In2Al6As7P in P3m1, #156 by HSE06 hybrid DFT -> calculated energy band gap 1.78 eV
AgNCO in Pm, #6 by HSE06+D3 -> calculated energy band gap 3.13 eV
GaB2P2Sb in P3m1, #156 by HSE06 hybrid DFT -> calculated energy band gap 0.91 eV
Pd3Pt2Ni3 in R3m, #160 by r2SCAN meta-GGA -> calculated energy band gap 0.00 eV
cinnabar HgTe, uniaxial strain ∥ [0001]: -2.4% by HSE03 -> calculated energy band gap 1.14 eV [experimental value: unstrained HgTe (phase not stated): band gap = 0.0 eV (zero-gap material)]
TaNbWMo in F-43m, #216, uniaxial strain ∥ [001]: +0.75% by DFT (PBEsol) -> calculated energy band gap 0.00 eV
Mg2STe in Fdd2, #43 by HSEsol -> calculated energy band gap 3.23 eV
C2H6O6 in P21/c, #14, at p = 3 GPa by optPBE-vdW -> calculated energy band gap 3.70 eV
BaLaZnNbO6 in P1, #1 by r2SCAN0 -> calculated energy band gap 5.93 eV
SnGeO4 in Cmmm, +2.4% biaxial strain in the (100) plane, other dimensions held by GW (G0W0@HSE06) -> calculated energy band gap 3.04 eV
K2CP2 in I4/mmm, #139 by DD-r2SCANH -> calculated energy band gap 3.22 eV
CF5NS2 in P-1, #2 by HSE06+D3 -> calculated energy band gap 4.77 eV
SnPb2TeO4Br2 in Amm2, -2.4% biaxial strain in the (100) plane by r2SCAN+SOC -> calculated energy band gap 1.50 eV
Cu3Se2 in R32, #155, at p = 8 GPa by HISS -> calculated energy band gap 0.00 eV
Au2Pd3NiIn2 in Amm2 by HSE06 hybrid DFT -> calculated energy band gap 0.00 eV
ZnPtSn in F-43m, #216 by HSE06 hybrid DFT -> calculated energy band gap 0.00 eV